Simulation summary

Crystal, Space group, System, Theory, Remark, Result
CuTa2O6, Immm, "Li substituting for Cu (site 2 of 2), 1 in 4", DFT-PBEsol, -, net magnetic moment of the simulation cell (spin only) 1.905 μ_B; maximum site-projected spin moment 0.552 μ_B
spinel GeCu₂O₄, -, "Mo replacing Cu, substitution level 1/8", LDA+U, "doubtful: the moment doesn't fit the electron count, so bands are partly filled on this k-mesh", net magnetic moment of the simulation cell (spin only) 2.03 μ_B; maximum site-projected spin moment 1.735 μ_B
Rb2InBiBr6, R3, "Sr substituting for Rb (site 1 of 2), 1 in 6", hybrid DFT (HSE06), -, net magnetic moment of the simulation cell (spin only) 1 μ_B; maximum site-projected spin moment 0.409 μ_B
L21 ZrFe₂Si, -, "neutral Zr vacancy, simulation box of 32 atoms", DFT (LDA), -, net magnetic moment of the simulation cell (spin only) 20 μ_B; maximum site-projected spin moment 2.224 μ_B
BeAg₂GeSe₄, I4̄, "Cl replacing Se, substitution level 1/16", DFT-PBEsol, -, net magnetic moment of the simulation cell (spin only) 0.998 μ_B; maximum site-projected spin moment 0.180 μ_B
Sc₇NiCl₁₂, R3̄, "neutral Sc vacancy (next to 5 Cl and 1 Ni), simulation box of 40 atoms", DFT (r2SCAN), -, net magnetic moment of the simulation cell (spin only) 1 μ_B; maximum site-projected spin moment 0.420 μ_B
rock-salt ZnO, -, "vanadium replacing Zn, x_V = 6.25%", hybrid DFT (HSE06), -, net magnetic moment of the simulation cell (spin only) 3 μ_B; maximum site-projected spin moment 2.451 μ_B
Ga₄Al₃N₇, R3m, "C replacing N (site 7 of 7), x_C = 4.76%", hybrid DFT (HSE06), "doubtful: the moment doesn't fit the electron count, so bands are partly filled on this k-mesh", net magnetic moment of the simulation cell (spin only) 0.556 μ_B; maximum site-projected spin moment 0.160 μ_B
HfZrO₄, I4₁md, "neutral Cu at an interstitial site, simulation box of 24 atoms", DFT-PBEsol, -, net magnetic moment of the simulation cell (spin only) 0.969 μ_B; maximum site-projected spin moment 0.107 μ_B
Ba₂Sn₃S₈, C2/m, "As replacing S (site 2 of 3), substitution level 1/16", PBEsol+D3, -, net magnetic moment of the simulation cell (spin only) 1 μ_B; maximum site-projected spin moment 0.784 μ_B
MnBiVO5, P-1, "W substituting for V, 1 in 4", DFT (r2SCAN), -, net magnetic moment of the simulation cell (spin only) 1 μ_B; maximum site-projected spin moment 4.287 μ_B
GaAl₇N₈, Amm2, "neutral Al vacancy (site 3 of 5), simulation box of 48 atoms", DFT (r2SCAN), doubtful, net magnetic moment of the simulation cell (spin only) 0.998 μ_B
La₂Si₂O₇, P1, "P replacing O (site 1 of 14), substitution level 1/28", DFT (r2SCAN), -, net magnetic moment of the simulation cell (spin only) 1 μ_B; maximum site-projected spin moment 0.384 μ_B
tetragonal SrTiO₃, -, "W replacing Sr, substitution level 1/8", r²SCAN+rVV10, -, net magnetic moment of the simulation cell (spin only) 3.986 μ_B
VTe4, -, "Sn substituting for V in a sheet, 1 in 4", DFT-PBEsol, "doubtful: the moment doesn't fit the electron count, so bands are partly filled on this k-mesh", net magnetic moment of the simulation cell (spin only) 2.049 μ_B; maximum site-projected spin moment 1.132 μ_B
InAl₃P₂As₂, P3m1, "Se replacing P (next to 1 Al and 3 In), substitution level 1/18", DFT-PBEsol, doubtful, net magnetic moment of the simulation cell (spin only) 0.372 μ_B; maximum site-projected spin moment 0.006 μ_B